Computed values

Calculations on a Zn atom (bonded to 3 O and 1 H; to 4 O without the defect; 1.77 Å from the defect) at an O vacancy with one H 2.9 Å away (charge -1; as H on metal; the missing O was bonded to 4 Zn; the metals nearest to the vacant site are Zn at 1.5 Å, Zn at 1.6 Å, Zn at 1.8 Å, Zn at 2.3 Å and Zn at 3.2 Å) in amorphous indium-zinc oxide (1:2 In:Zn) with HSE06 on r2SCAN geometries (remark: such values missed their lab check; a learned potential made the glass; it may ionize in a larger cell; metals trap two of the electrons, and in HSE06 such forms are almost never as stable as charge +1) yield a ⁶⁷Zn quadrupole coupling constant (C_Q) of 12.2 MHz. With r2SCAN+rVV10//rev-vdW-DF2, we obtain for CH adsorbed on Si-terminated Mo3Si(110) precovered with 11.1 C per nm² (supercell area of 1.35 nm²) (remark: the same calculation in rev-vdW-DF2 missed its lab check on clean surfaces; the surface itself rearranges; the layer rearranges into a lower form than its reference; an adsorbed state may be short-lived; may include a further rebuilding of the surface) a ΔE_form (ref. CH4(g) and H2(g)) of 1.10 eV and a change in adsorbate binding energy from the clean surface (positive = weakened, negative = strengthened) of -0.37 eV. With RPBE on r2SCAN geometries, we obtain for Rh diffusion by exchange with a vacancy in tantalum disilicide in P6_222, hexagonal (Si-site substitutional–vacancy pair, vacancy also on the Si site) (remark: the same calculation in r2SCAN missed its lab check) an extrinsic diffusion activation energy (fixed vacancy concentration) of 0.64 eV. With LAK on r2SCAN geometries, we obtain for an O atom (bonded to 3 In and 1 Ga at 2.13 to 2.29 Å) in amorphous In-Ga-Zn oxide (In:Ga:Zn = 5:1:3) (defect-free, quenched sample 6) (remark: such values missed their lab check; a learned potential made the glass) a ¹⁷O quadrupolar coupling constant C_Q of 2.86 MHz. With PBEsol ΔSCF on r2SCAN geometries, we obtain for Mg on Hf's site next to Ti on Hf's site in HfZrO4 in Pc (polar orthorhombic phase, Hf and Zr in alternate (001) planes, charge 0, atom: Ti with 6 O at 1.84 to 2.29 Å, part of the defect) (remark: such values missed their lab check, which had only other elements) a Ti 2p XPS chemical shift vs. Ti on the Hf site (q = 0) of -0.21 eV. Calculations on chemical (antisite) disorder in titanium monosilicide in Pnma, orthorhombic (S = 0.50, where S = 1 is full order and S = 0 a random alloy, magnetic moments started ferromagnetic) with PBEsol (remark: the lattice partly rebuilt itself on relaxing; a cell changed shape, which a film might not allow; relaxed without spin) yield an approx. Ti share of PDOS(E_F) of 93 % and an approx. Si share of PDOS(E_F) of 7 %. Calculations on a substitutional P impurity at the Si site next to a substitutional P impurity at the Si site in α-quartz silica in P3_221, trigonal (net spin moment: 1 μB for charge +1, 0 μB for charge 0) with DD-r2SCAN (remark: one charge is never the lowest (negative U); such values missed their lab check) yield a structural relaxation energy of the q = +1 state from the atomic positions of the q = 0 state of 2.23 eV and a structural relaxation energy of the q = 0 state from the atomic positions of the q = +1 state of 2.73 eV. Calculations on the sublimation 1/2 Al2(C4H11OSi)2(CH2SiMe3)4(s) → AlC12H33OSi3(g) (C4H11OSi has SMILES C[Si](C)(C)C[O-], CH2SiMe3 has SMILES C[Si](C)(C)[CH2-]) (hypothetical molecular crystal, P-1, primitive cell containing 2 f.u., structure prototype: the Ga analog) with r2SCAN+rVV10//rev-vdW-DF2 (remark: the same calculation in rev-vdW-DF2 missed its lab check on differences between like compounds) yield a static sublimation energy without vibrational contributions of 211.1 kJ/mol and an enthalpy of sublimation at 298 K of 205.6 kJ/mol. Calculations on (0001)-oriented wurtzite Al0.67Sc0.33N between shorted (111)-oriented platinum electrodes (8 cation planes, ordered alloy with zigzag minority-cation chains, fcc Pt in-plane strained to the film, abrupt interfaces and one domain, metal atoms of the top electrode's first plane replaced by W, polarization pointing into the film from the top interface) with spin-polarized r2SCAN+rVV10 on geometries relaxed without spin (remark: the same calculation in HSE06 missed its lab check) yield an electron Schottky barrier height with polarization pointing away from the interface of 0.69 eV, a Φ_n (P pointing toward the interface) of 2.28 eV, a hole Schottky barrier height with polarization pointing away from the interface of 2.73 eV and a hole barrier height for polarization directed toward the interface of 1.13 eV. Calculations on the aqueous reaction H2O + Si(OH)3(Si(GeH3)3) → Si(OH)4 + SiH(GeH3)3 (undissociated molecules at 1 mol/L in pure water, no explicit solvent) with r2SCAN-D4/SMD//B3LYP-D4 (remark: checked against only a few measurements) yield a Gibbs free energy of reaction at 25 °C of -110.2 kJ/mol. Calculations on the reaction SiCl* → Cl* + Si* on Si-terminated tetragonal WSi2(112) precovered with 12.1 O per nm² (supercell area of 1.24 nm²) with RPBE//rev-vdW-DF2 (remark: the surface itself rearranges; the layer rearranges into a higher form than its reference, and a lower one may exist; the barrier may be far too high, as the path may not begin at the reactant's lowest pose; the saddle has no imaginary mode on a rigid slab; may include a further rebuilding of the surface; the products may have a lower form, or attract) yield a reverse barrier referenced to the products adsorbed separately of 0.73 eV. Calculations on the aqueous-phase reaction in which HO2⁻ oxidizes the Ge-Ge bond of the germanium model cluster GeH2(GeH3)-GeH3 (oxidation by a one-step mechanism, 1 mol dm⁻³ etchant, 4 explicit water molecules added) with ωB97M-V/SMD//B3LYP-D4 (remark: this method missed its lab check; probably too high, as this functional overestimates saddles with a long O-O bond) yield an electronic energy of the transition state relative to the separated reactants (2 Ge-O bonds form, Ge-Ge breaks, O-O breaks and H transfer) of 74.8 kJ/mol. Calculations on the gas-phase dissociative electron attachment e⁻ + Cu(OH)(iPr-amd) → Cu(OH) + iPr-amd⁻ (iPr-amd: N,N'-diisopropylacetamidinato) with r2SCAN-D4//ωB97X-D3(BJ) (remark: not checked against measurements) yield a minimum energy thermochemically required for the reaction at 0 K of 1.29 eV. With HSE06, we obtain for B_ad on free-standing ML 2H-MoSe2 (remark: the same atoms are lower as another defect; such values missed their lab check) an E(0/-1) - E_VBM of 1.81 eV, an E_CBM - E(0/-1) of 0.17 eV and a defect level ε(0/-1) with respect to the vacuum level of -3.92 eV. Calculations on the gas-phase dissociative ionization e⁻ + V(NtBu)F3 → V(NtBu)F2⁺ + F + 2 e⁻ with r2SCAN-D4//ωB97X-D3(BJ) (remark: not checked against measurements) yield a minimum energy thermochemically required for the reaction at 0 K of 13.76 eV. Calculations on a Zn atom (with a share of the trapped electrons; neighbours O at 1.94, 2.00 and 2.21 Å; nearest metal Zn at 2.48 Å; 2.31 Å from the defect) at interstitial H (charge -1; as a hydroxyl; nearest metals Zn at 2.3 Å, Zn at 2.4 Å, Zn at 2.6 Å, Zn at 2.7 Å and Ga at 3.0 Å) in amorphous Ga-Zn oxide (Ga:Zn = 1:2) with r2SCAN (remark: such values missed their lab check; a learned potential made the glass; metals trap two of the electrons, and in HSE06 such forms are almost never as stable as charge +1; includes a lasting rearrangement of the glass) yield a ⁶⁷Zn quadrupole coupling constant (C_Q) of 23.6 MHz and an EFG asymmetry parameter η of 0.51. With HSE06, we obtain for a substitutional Zr impurity at the Al site next to a substitutional Ge impurity at the Al site in sapphire (alumina) (ground-state configuration in each charge state) (remark: not checked against measurements) an E(0/-1) - E_VBM of 6.74 eV, a rate of change with pressure of E_T − E_V for the (0/-1) level of 24 meV/GPa and a pressure coefficient of the (0/-1) transition level relative to the conduction band, as depth below the CBM of 27 meV/GPa. With r2SCAN+rVV10 on rev-vdW-DF2 geometries, we obtain for an ordered monolayer of the amine C12H27N (R-NH2 → RNH2*, R = dodecyl) on bare wurtzite ZnO(10-10) (remark: not checked against measurements; a small difference, which magnifies errors) a ΔE per added molecule (2.98 → 3.98 molecules/nm², ΔE < 0 favorable) of -1.9 eV and a ΔE per added molecule (3.98 → 4.47 molecules/nm², ΔE < 0 favorable) of -1.9 eV. With r2SCAN-D4//ωB97X-D3(BJ), we obtain for the gas-phase dissociative electron attachment e⁻ + Sn(OH)(iPr-amd) → Sn(iPr-amd) + OH⁻ (iPr-amd: N,N'-diisopropylacetamidinato) (remark: not checked against measurements) a minimum energy thermochemically required for the reaction at 0 K of 2.21 eV. Calculations on an O atom (bonded to 4 Zn; 3.55 Å from the defect) at an O vacancy holding one H (charge +1; as H on metal; the missing O was bonded to 1 In and 3 Zn; nearest metals Zn at 2.0 Å, Zn at 2.2 Å, In at 2.6 Å, Zn at 2.7 Å and Zn at 3.2 Å) in amorphous indium-zinc oxide (1:5 In:Zn) with r2SCAN (remark: such values missed their lab check; a learned potential made the glass; the sign means little, as η is near 1) yield a ¹⁷O quadrupolar coupling constant C_Q of -1.52 MHz and an EFG asymmetry parameter η of 0.90. Calculations on a substitutional Al impurity at the Bi site in BiSbTe3 in P2/m, monoclinic (ordered alloy) with r2SCAN+rVV10 yield a Bader charge of the Al atom in charge state 0 of 1.86 e. Calculations on the etch step *ZrF + HF(g) → *ZrF-F + H (on 1 O), where F is shared with Zr (HF splitting its H-F bond; once the site has reacted with 1 HF) on clean monoclinic ZrO2(-111) surface (1.33 nm² supercell) with r2SCAN+rVV10 (remark: the saddle covers only a later part of the step) yield a Bader charge on the reacting Zr atom in the transition state of 2.73 e, a Bader charge on the reacting O atom in the transition state of -1.31 e, a Bader charge on the reacting F atom in the transition state of -0.77 e and a Bader charge on the reacting H atom in the transition state of 0.62 e. With r2SCAN+rVV10, we obtain for atomic Y on a single SnS2 sheet (1T polytype, isolated adatom) (remark: may depend on the cell and k-mesh) a minimum adatom–S distance in the ground-state adsorption geometry of 2.57 Å, a vertical adatom height in the most favourable adsorption site, referenced to the clean surface's outermost atom of 0.95 Å, a Bader charge in the ground-state adsorption site of 1.84 e and an abs(m_s) of the adatom from Hirshfeld partitioning, lowest-energy adsorption site of 0.00 Bohr magnetons. With HSE06, we obtain for a vacancy on the Te sublattice in zinc-blende cadmium telluride in F-43m, cubic (ground-state configuration in each charge state) (remark: not checked against measurements) a relaxation volume ΔV_rel of the 0 charge state of -20.9 Å3, a (dE_f/dε_∥)_min over orientations, (001) biaxial strain, tension positive, q = 0 of 21 meV/%, a maximum dE_f/dε over defect orientations for biaxial tensile strain in the (001) plane, charge state 0 of 67 meV/%, a strain derivative of the defect formation energy for uniaxial stress along [110] (tensile strain positive), charge state 0, minimum over defect orientations of 1 meV/% and a strain derivative of the defect formation energy for uniaxial stress along [110] (tensile strain positive), charge state 0, maximum over defect orientations of 65 meV/%.